Computed values

We ran r2SCAN meta-GGA on lithium on the hafnium site (Li_Hf) in monoclinic hafnium(IV) oxide [P2_1/c, No. 14] (N↑ − N↓ equivalent to 3 μB at q = +2 and 2 μB at q = +1) (remark: the same atoms are lower as another defect; the spin is unsure; one charge would lose its carrier to a band; depends on the cell's size; such values missed their lab check) and found that its effective phonon energy at charge +2, +2/+1 configuration coordinate is 25 meV, its reorganization energy in charge state +1, from the optimized geometry of charge state +2 is 0.37 eV, its Huang–Rhys factor for lattice relaxation after the charge-state change +2 → +1, evaluated in charge state +1 is 6.2, its effective phonon energy at charge +1, +2/+1 configuration coordinate is 31 meV and its luminescence band width at 0 K for capture of an electron by the defect with charge +2 is 0.39 eV.